Calculated properties

formula & symmetry & method & enthalpy of formation [eV atom⁻¹] \\
\hline
CoBaTeO₆ & C2, monoclinic & r2SCAN+U & -1.70 \\
AlFeZnO₄ & Imma, orthorhombic & r2SCAN+U & -2.33 \\
BiRh3O6 & Cmmm & r²SCAN & -1.00 \\
ordered CdSn₀.₅Si₀.₅As₂ & I4̄2m, tetragonal & r2SCAN+rVV10 & -0.14 \\
Lu₂Ba₂O₅ & Ima2, orthorhombic & r²SCAN & -3.37 \\
SmNa₃Br₆ & R3̄, rhombohedral & r2SCAN+rVV10 & -1.91 \\
Na₂P₂S₆ & P2₁/m, monoclinic & r²SCAN & -0.70 \\
CeSr₂O₄ & Pbam, orthorhombic & r²SCAN & -3.33 \\
AuBrF₆ & P2₁, monoclinic & r2SCAN+rVV10 & -1.07 \\
Mo₆AgSe₈ & R3̄, rhombohedral & r²SCAN & -0.56 \\
TlLiO₂ & I4₁/amd, tetragonal & r²SCAN & -1.24 \\
cryolite-type VNa₃F₆ & - & r2SCAN+U & -3.13 \\